DFT results

| formula | space group | case | method | remark | A_iso(³¹P) [MHz] | axial hyperfine parameter b of phosphorus-31 (with A∥ = a + 2b) [MHz] |
|---|---|---|---|---|---|---|
| zinc-blende gallium(III) phosphide | #216 | point defect V(Ga), charge -1, spin 1, about C3v symmetry, nucleus: P with 4 Ga at 2.36 to 2.37 Å, 3.91 Å from the atom with the most spin, mean of 3 alike | PBEsol on HSE06 geometries | the isotropic part lacks core polarization; in a test radical the isotropic part was over 25% off the all-electron value | 10.3 | 6.13 |
| zinc-blende InP | F-43m | vacancy of In, charge 0, spin 1/2, about Cs symmetry, nucleus: P with 4 In at 2.54 to 2.60 Å, 2.6 Å from the atom with the most spin, mean of 2 alike | HSE | a lower, rearranged state exists; the state is in doubt; the isotropic part lacks core polarization | 172 | 16.5 |
| quartz (silicon dioxide) | #154 | F(O)–P(Si) pair, charge +1, spin 1/2, about C1 symmetry, nucleus: P with 3 O at 1.53 to 1.55 Å, part of the defect and with the most spin | PBEsol on HSE06 geometries | this charge is never the stable one; the isotropic part lacks core polarization; in a test radical the isotropic part was over 25% off the all-electron value | 2761 | 162 |